Calculated properties

Q: What does r2SCAN+rVV10 give for single Re adatom on a free-standing h-BN monolayer containing a single N vacancy (adsorbed from above)?
A: The Bader charge of Re is -0.22 e, the Hirshfeld moment of Re is 1.83 μB, the net spin moment is 2 μB and the shortest Re-B distance is 2.05 Å.